Calculated properties

compound, space group, expt., functional, result
MnGa₂Se₄ (manganese gallium selenide), I4̄, -, r2SCAN+rVV10, electron DOS mass 0.56 m₀; minimum directional electron effective mass 0.60 m₀; maximum directional electron effective mass 0.75 m₀; splitting between the lowest and next conduction bands at the conduction band minimum 0.40 eV; density of states effective mass of holes mdh 2.30 m₀; hole effective mass in the lightest direction 1.43 m₀
scandium rhodium telluride ScRhTe, F4̄3m, -, r²SCAN, electron DOS mass 2.12 m₀; minimum directional electron effective mass 0.53 m₀; maximum directional electron effective mass 0.53 m₀; splitting between the lowest and next conduction bands at the conduction band minimum 0.52 eV; density of states effective mass of holes mdh 0.97 m₀; hole effective mass in the lightest direction 0.31 m₀
Ba₂TaSbO₆, R3, -, r²SCAN, electron DOS mass 1.31 m₀; minimum directional electron effective mass 1.08 m₀; maximum directional electron effective mass 1.56 m₀; splitting between the lowest and next conduction bands at the conduction band minimum 0.35 eV; density of states effective mass of holes mdh 0.77 m₀; hole effective mass in the lightest direction 0.71 m₀
sodium mercury oxide Na₂HgO₂, I4/mmm, -, r2SCAN+rVV10, electron DOS mass 2.84 m₀; minimum directional electron effective mass 0.46 m₀; maximum directional electron effective mass 13.56 m₀; splitting between the lowest and next conduction bands at the conduction band minimum 2.53 eV; density of states effective mass of holes mdh 8.01 m₀; hole effective mass in the lightest direction 2.72 m₀
rocksalt barium monoxide, -, "BaO (phase not stated): electron mass = 0.59 m_e (600 K, Hall mobility)", r²SCAN, electron DOS mass 1.185 m₀; minimum directional electron effective mass 0.508 m₀; maximum directional electron effective mass 0.508 m₀; splitting between the lowest and next conduction bands at the conduction band minimum 4.28 eV; density of states effective mass of holes mdh 3.759 m₀; hole effective mass in the lightest direction 1.035 m₀
TlOCl (thallium oxychloride), Pmmn, -, r²SCAN, electron DOS mass 0.28 m₀; minimum directional electron effective mass 0.23 m₀; maximum directional electron effective mass 0.35 m₀; splitting between the lowest and next conduction bands at the conduction band minimum 2.46 eV; density of states effective mass of holes mdh 6.97 m₀; hole effective mass in the lightest direction 0.91 m₀
Cd7Se6Cl2, Pm, -, r2SCAN+rVV10, electron DOS mass 0.17 m₀; minimum directional electron effective mass 0.16 m₀; maximum directional electron effective mass 0.19 m₀; splitting between the lowest and next conduction bands at the conduction band minimum 1.79 eV; density of states effective mass of holes mdh 2.54 m₀; hole effective mass in the lightest direction 0.32 m₀
beta-diantimony trioxide, -, -, r²SCAN, electron DOS mass 0.87 m₀; minimum directional electron effective mass 0.54 m₀; maximum directional electron effective mass 0.64 m₀; splitting between the lowest and next conduction bands at the conduction band minimum 0.00 eV; density of states effective mass of holes mdh 1.19 m₀; hole effective mass in the lightest direction 0.94 m₀
thallium lanthanum cadmium selenide TlLaCd₃Se₅, R3m, -, r2SCAN+rVV10, electron DOS mass 0.20 m₀; minimum directional electron effective mass 0.19 m₀; maximum directional electron effective mass 0.25 m₀; splitting between the lowest and next conduction bands at the conduction band minimum 0.83 eV; density of states effective mass of holes mdh 2.18 m₀; hole effective mass in the lightest direction 0.48 m₀
Sr₃GeS₄, R3m, -, r²SCAN, electron DOS mass 0.31 m₀; minimum directional electron effective mass 0.25 m₀; maximum directional electron effective mass 0.38 m₀; splitting between the lowest and next conduction bands at the conduction band minimum 0.73 eV; density of states effective mass of holes mdh 0.42 m₀; hole effective mass in the lightest direction 0.34 m₀
Te₃Cl₂ (tritellurium dichloride), P2₁/c, -, r2SCAN+rVV10, electron DOS mass 2.84 m₀; minimum directional electron effective mass 1.08 m₀; maximum directional electron effective mass 2.56 m₀; splitting between the lowest and next conduction bands at the conduction band minimum 0.19 eV; density of states effective mass of holes mdh 3.35 m₀; hole effective mass in the lightest direction 0.87 m₀
Hf-Co-Ir-Bi compound Hf₂CoIrBi₂, I4̄2d, -, r2SCAN+rVV10, electron DOS mass 0.16 m₀; minimum directional electron effective mass 0.19 m₀; maximum directional electron effective mass 0.19 m₀; splitting between the lowest and next conduction bands at the conduction band minimum 0.39 eV; density of states effective mass of holes mdh 0.53 m₀; hole effective mass in the lightest direction 0.41 m₀
GeP2, I-42m, -, r2SCAN+rVV10, electron DOS mass 1.02 m₀; minimum directional electron effective mass 0.39 m₀; maximum directional electron effective mass 0.50 m₀; splitting between the lowest and next conduction bands at the conduction band minimum 0.87 eV; density of states effective mass of holes mdh 1.22 m₀; hole effective mass in the lightest direction 0.41 m₀
cesium manganese phosphide CsMnP, P4/nmm, -, r2SCAN+rVV10, electron DOS mass 0.71 m₀; minimum directional electron effective mass 0.55 m₀; maximum directional electron effective mass 1.09 m₀; splitting between the lowest and next conduction bands at the conduction band minimum 0.05 eV; density of states effective mass of holes mdh 2.89 m₀; hole effective mass in the lightest direction 0.58 m₀
BiBr, C2/m, -, r2SCAN+rVV10, electron DOS mass 0.52 m₀; minimum directional electron effective mass 0.13 m₀; maximum directional electron effective mass 2.90 m₀; splitting between the lowest and next conduction bands at the conduction band minimum 0.59 eV; density of states effective mass of holes mdh 0.62 m₀; hole effective mass in the lightest direction 0.33 m₀
thallium lanthanum selenide TlLaSe₂, P6₃/mmc, -, r2SCAN+rVV10, electron DOS mass 3.48 m₀; minimum directional electron effective mass 1.02 m₀; maximum directional electron effective mass 1.59 m₀; splitting between the lowest and next conduction bands at the conduction band minimum 0.20 eV; density of states effective mass of holes mdh 0.40 m₀; hole effective mass in the lightest direction 0.29 m₀
Ga₂Se₃ (digallium triselenide), R3m, -, r2SCAN+rVV10, electron DOS mass 0.73 m₀; minimum directional electron effective mass 0.29 m₀; maximum directional electron effective mass 0.33 m₀; splitting between the lowest and next conduction bands at the conduction band minimum 1.04 eV; density of states effective mass of holes mdh 3.89 m₀; hole effective mass in the lightest direction 0.41 m₀
Ga3AsS3, Amm2, -, r²SCAN, electron DOS mass 0.20 m₀; minimum directional electron effective mass 0.17 m₀; maximum directional electron effective mass 0.25 m₀; splitting between the lowest and next conduction bands at the conduction band minimum 0.13 eV; density of states effective mass of holes mdh 5.24 m₀; hole effective mass in the lightest direction 0.42 m₀
CuPt-ordered In₀.₅Ga₀.₅P, R3m, "In0.5Ga0.5P (partially ordered, R3m): electron mass = 0.08 m_e (film, from linear shift of interface free-electron to acceptor line in GaAs/In0.5Ga0.5P heterostructure, magneto-photoluminescence)", r2SCAN+rVV10, electron DOS mass 0.12 m₀; minimum directional electron effective mass 0.11 m₀; maximum directional electron effective mass 0.20 m₀; splitting between the lowest and next conduction bands at the conduction band minimum 1.00 eV; density of states effective mass of holes mdh 1.01 m₀; hole effective mass in the lightest direction 0.30 m₀
demicheleite-(Cl) (bismuth sulfide chloride), -, -, r²SCAN, electron DOS mass 1.14 m₀; electron effective mass along the lightest direction (r2SCAN) 0.32 m₀; maximum directional electron effective mass 1.78 m₀; splitting between the lowest and next conduction bands at the conduction band minimum 0.48 eV; density of states effective mass of holes mdh 1.53 m₀; hole effective mass in the lightest direction 0.52 m₀
mercury manganese bromide HgMnBr₄, R3̄m, -, r2SCAN+U+rVV10, electron DOS mass 0.32 m₀; smallest splitting between the lowest and next conduction bands near the conduction band minimum 1.51 eV; minimum directional electron effective mass 0.44 m₀; maximum directional electron effective mass 0.67 m₀; splitting between the lowest and next conduction bands at the conduction band minimum 2.18 eV; density of states effective mass of holes mdh 3.11 m₀
GaBr₃ (gallium(III) bromide), P6₃/mmc, -, r2SCAN+D4, electron DOS mass 2.99 m₀; smallest splitting between the lowest and next conduction bands near the conduction band minimum 0.00 eV; minimum directional electron effective mass 0.43 m₀; maximum directional electron effective mass 5.86 m₀; splitting between the lowest and next conduction bands at the conduction band minimum 0.06 eV; density of states effective mass of holes mdh 4.96 m₀
Li2BaSrBi2, P-6m2, -, r2SCAN+rVV10, electron DOS mass 1.23 m₀; minimum directional electron effective mass 0.31 m₀; maximum directional electron effective mass 1.26 m₀; splitting between the lowest and next conduction bands at the conduction band minimum 0.29 eV; density of states effective mass of holes mdh 0.35 m₀; hole effective mass in the lightest direction 0.12 m₀
Bi₂O₂S (bismuth oxysulfide), Pnnm, -, r2SCAN+rVV10, electron DOS mass 0.23 m₀; minimum directional electron effective mass 0.18 m₀; maximum directional electron effective mass 0.37 m₀; splitting between the lowest and next conduction bands at the conduction band minimum 0.75 eV; density of states effective mass of holes mdh 3.20 m₀; hole effective mass in the lightest direction 0.53 m₀